DFT results

According to HSE06 hybrid DFT, La8RuIrPt2 [P2/m] has a DOS near EF (about ±0.4 eV) of 0.722 states/eV per atom. According to r2SCAN+rVV10+SOC, Ga2 Y1 Zn2 [I4/mmm] (remark: doubtful: differences from other cells or methods may come from unequal k-meshes, smearings or other settings) has a DOS near EF (about ±0.4 eV) of 0.230 states/eV per atom. According to BLYP, Sr substituting for Ti in δ′-Ti2N [I41/amd] (1 in 20) (remark: doubtful: it includes the strain energy of another functional's geometry) has a ΔE_sub of 3.59 eV. According to MS0, Al1 O6 Ta1 Zr1(100) surface [P42nm] (4.7 Å thin film) has a calculated band gap Eg of 4.11 eV.